First-principles data

LiRbCl2 (space group Cmcm, #63), (100) facet, 8.2 Å thick layer by LDA → ionization potential 6.4 eV
SrSe3 (space group P-42_1m, #113) by PET-OMat-S (machine-learned potential) → shear modulus (Hill average) 18.88 GPa, Young's modulus (Hill average) 47.58 GPa, elastic constant C11 55.99 GPa, elastic constant C12 36.77 GPa, elastic constant C13 15.36 GPa, elastic constant C33 54.50 GPa
Sb4S3Te3 (space group P2/m, #10), sheet, 3 ML by rVV10 (remark: doubtful: the gap is so narrow that the bands may be crossed or inverted) → theoretical smallest direct gap 0.193 eV
Al4Pt2Rh (space group R-3m, #166), (0001) facet, 13.7 Å thick layer by HSE12s → theoretical band gap 0.0 eV
In6Ag3Ba2 (space group P31m, #157), V_In× (4-fold site), 33-site supercell, all Δμ = 0 relative to the elemental phases by r²SCAN → formation energy 1.3 eV
InSb2O4Br (space group P4/mmm, #123) by rMS-RPBEl → onset of strong absorption (10 per μm) 2.998 eV, reflectance at 589 nm 21.98 %, refractive index at 589 nm 2.763, extinction coefficient at 589 nm 0.080, refractive index at 193 nm 1.508, extinction coefficient at 193 nm 2.028
OsNaKCl6 (space group P312, #149), Ag_Na, 1 of 6 replaced by r2SCAN+rVV10 (remark: doubtful: the cells may differ in a second way, such as a distortion that only some of them made, so their differences needn't come from the stated change) → theoretical widest gap near the Fermi level 0.311 eV, theoretical gap between filled and empty levels 0.311 eV
Ni6Ir2Mn (space group P-1, #2) by r2SCAN+rVV10 (remark: not the ground state) → density of states within about 0.2 eV of the Fermi level 0.983 states/eV per atom, spin polarisation near the Fermi level -40.46 %, largest spin moment on one atom 3.528 μB
Au8Ti (space group I4/mmm, #139) by HISS → density of states within about 0.4 eV of the Fermi level 0.445 states/eV per atom
AlPt2CaSi (space group P4/nmm, #129), (100) facet, 8.3 Å thick layer by r2SCAN+SOC (remark: doubtful: it includes the strain energy of another functional's geometry) → surface energy 1.2 J/m2
CoAu3Al6 (space group P3m1), Cu substituting for Au (next to 7 Al), 1 in 12 by PBEsol → density of states within about 0.4 eV of the Fermi level 0.239 states/eV per atom
Ga2Ni2Ca (space group I4/mmm, #139), V_Ni×, 25-site supercell by BEEF-vdW → density of states within about 0.4 eV of the Fermi level 0.588 states/eV per atom